{"formula": "IrPTe", "sg": "Pbca, orthorhombic", "xc": "DFT (r2SCAN)", "density ρ [g/cm3]": 10.25, "energy relative to competing phases [meV atom⁻¹]": 36, "cohesive energy of the solid [eV atom⁻¹]": 4.81}
{"formula": "Sr2PtAs2", "sg": "Cmc21", "xc": "DFT (r2SCAN)", "density ρ [g/cm3]": 6.72, "energy relative to competing phases [meV atom⁻¹]": 32, "cohesive energy of the solid [eV atom⁻¹]": 4.19}
{"formula": "Cu6Pd12Mn", "sg": "R-3, rhombohedral", "xc": "DFT (r2SCAN)", "density ρ [g/cm3]": 10.75, "energy relative to competing phases [meV atom⁻¹]": 27, "cohesive energy of the solid [eV atom⁻¹]": 4.12, "D(EF) [per eV per atom]": 0.82}
{"formula": "ThTl2Te3", "sg": "P21/m, monoclinic", "xc": "r2SCAN+rVV10", "density ρ [g/cm3]": 7.60, "energy relative to competing phases [meV atom⁻¹]": 19, "cohesive energy of the solid [eV atom⁻¹]": 4.00}
{"formula": "SrRhSi2", "sg": "Cmcm", "xc": "DFT (r2SCAN)", "density ρ [g/cm3]": 5.24, "energy relative to competing phases [meV atom⁻¹]": 53, "cohesive energy of the solid [eV atom⁻¹]": 4.86, "D(EF) [per eV per atom]": 0.41}
{"formula": "Ba5B3O9CN", "sg": "C2221, orthorhombic", "xc": "DFT (r2SCAN)", "density ρ [g/cm3]": 4.77, "energy relative to competing phases [meV atom⁻¹]": 20, "cohesive energy of the solid [eV atom⁻¹]": 6.22}
{"formula": "YCl", "sg": "R-3m", "xc": "r2SCAN+rVV10", "density ρ [g/cm3]": 3.73, "energy relative to competing phases [meV atom⁻¹]": 42, "cohesive energy of the solid [eV atom⁻¹]": 4.64, "D(EF) [per eV per atom]": 0.57}
{"formula": "Ir2Ni3", "sg": "R-3m, rhombohedral", "case": "spin polarization neglected", "xc": "DFT (r2SCAN)", "density ρ [g/cm3]": 15.23, "cohesive energy of the solid [eV atom⁻¹]": 5.57, "D(EF) [per eV per atom]": 1.313}
{"formula": "Cd2K2O3", "sg": "P21/c, monoclinic", "xc": "DFT (r2SCAN)", "density ρ [g/cm3]": 4.58, "energy relative to competing phases [meV atom⁻¹]": 0, "cohesive energy of the solid [eV atom⁻¹]": 3.05}
{"formula": "FeZr6Te2", "sg": "P-62m, hexagonal", "xc": "DFT (r2SCAN)", "density ρ [g/cm3]": 7.41, "energy relative to competing phases [meV atom⁻¹]": -6, "cohesive energy of the solid [eV atom⁻¹]": 5.36, "D(EF) [per eV per atom]": 0.58}
{"formula": "ErAsSe", "sg": "Pnma, orthorhombic", "xc": "vdW-DF3-opt2", "density ρ [g/cm3]": 8.29, "energy relative to competing phases [meV atom⁻¹]": -79, "D(EF) [per eV per atom]": 0.03}
{"formula": "Zn2Ge3O8", "sg": "P4332, cubic", "xc": "DFT (r2SCAN)", "density ρ [g/cm3]": 5.71, "energy relative to competing phases [meV atom⁻¹]": 5, "cohesive energy of the solid [eV atom⁻¹]": 4.65, "experiment": "density 5.72 g/cm³ (ordered spinel, X-ray density)"}
{"formula": "LaNbO4", "sg": "P21/c", "xc": "DFT (r2SCAN)", "density ρ [g/cm3]": 5.73, "energy relative to competing phases [meV atom⁻¹]": 92, "cohesive energy of the solid [eV atom⁻¹]": 6.95, "experiment": "LaNbO4 (monoclinic, C2/c): density 5.906 g/cm³ (powder, X-ray density, XRD unit cell)"}
{"formula": "IrBi7As8S24", "sg": "P1, triclinic", "xc": "r2SCAN+rVV10", "density ρ [g/cm3]": 5.35, "energy relative to competing phases [meV atom⁻¹]": 76, "cohesive energy of the solid [eV atom⁻¹]": 3.35}
{"formula": "W2VCrO8", "sg": "C2/m, monoclinic", "xc": "r2SCAN+U", "density ρ [g/cm3]": 7.67, "energy relative to competing phases [meV atom⁻¹]": -2}
{"formula": "monoclinic aluminum niobate", "xc": "r2SCAN+rVV10", "density ρ [g/cm3]": 4.36, "energy relative to competing phases [meV atom⁻¹]": 6, "cohesive energy of the solid [eV atom⁻¹]": 6.76}
{"formula": "BiLuSrBaO6", "sg": "Pc, monoclinic", "xc": "DFT (r2SCAN)", "density ρ [g/cm3]": 7.79, "energy relative to competing phases [meV atom⁻¹]": 12, "cohesive energy of the solid [eV atom⁻¹]": 5.41}
{"formula": "TiHf4N5", "sg": "R-3m, rhombohedral", "xc": "DFT (r2SCAN)", "density ρ [g/cm3]": 12.33, "energy relative to competing phases [meV atom⁻¹]": 44, "cohesive energy of the solid [eV atom⁻¹]": 7.29, "D(EF) [per eV per atom]": 0.33}
{"formula": "HfScGe4", "sg": "Amm2, orthorhombic", "xc": "DFT (r2SCAN)", "density ρ [g/cm3]": 7.87, "energy relative to competing phases [meV atom⁻¹]": -6, "cohesive energy of the solid [eV atom⁻¹]": 4.86, "D(EF) [per eV per atom]": 0.26}
{"formula": "PbNiCe", "sg": "Pnma, orthorhombic", "xc": "DFT (r2SCAN)", "density ρ [g/cm3]": 9.90, "cohesive energy of the solid [eV atom⁻¹]": 4.27, "D(EF) [per eV per atom]": 0.97}
{"formula": "GaFeMn4", "sg": "C2/m, monoclinic", "xc": "DFT (r2SCAN)", "density ρ [g/cm3]": 7.16, "energy relative to competing phases [meV atom⁻¹]": 1, "cohesive energy of the solid [eV atom⁻¹]": 3.51, "D(EF) [per eV per atom]": 0.40}
{"formula": "Hf3Se2", "sg": "P63/mmc, hexagonal", "xc": "r2SCAN+D4", "density ρ [g/cm3]": 11.44, "energy relative to competing phases [meV atom⁻¹]": -1, "D(EF) [per eV per atom]": 0.21}
{"formula": "Hg3AgCl8", "sg": "P-1, triclinic", "xc": "r2SCAN+rVV10", "density ρ [g/cm3]": 5.33, "energy relative to competing phases [meV atom⁻¹]": 18, "cohesive energy of the solid [eV atom⁻¹]": 2.08}
{"formula": "Ni8Fe3", "sg": "Cmmm, orthorhombic", "xc": "DFT (r2SCAN)", "density ρ [g/cm3]": 8.84, "energy relative to competing phases [meV atom⁻¹]": 3, "cohesive energy of the solid [eV atom⁻¹]": 4.78, "D(EF) [per eV per atom]": 0.63}